Computed values

CoO₆RuV₂ (R3, rhombohedral), +2% biaxial strain in the (0001) plane, other dimensions held by LDA -> net magnetic moment 0.30 μB/atom